Formula  Case  Theory  Remark  ¹⁷O NMR quadrupolar coupling parameter C_Q [MHz]
reduced-density amorphous InGaZnO$_{4}$ (ρ = 4.75 g cm⁻³)  O atom (bonded to 1 In, 2 Ga and 1 Zn at 1.87 to 2.33 Å), non-defective cell, melt-quench realization 1  HSE06 on r2SCAN geometries  such values missed their lab check; a learned potential made the glass  -3.20